Simulation summary

Q: What does r²SCAN give for InSb (F-43m) with Ge on 1.56% of the Sb sites (2.3×10²⁰ cm⁻³) (periodic array of neutral dopants, at the undoped r2SCAN+rVV10 lattice, site symmetry -43m) (remark: not checked against measurements)?
A: The mean nearest-neighbour distance of germanium is 2.626 Å, the off-centre displacement of germanium is 0.00 Å and the average first-shell distance around the replaced atom in the undoped lattice is 2.824 Å.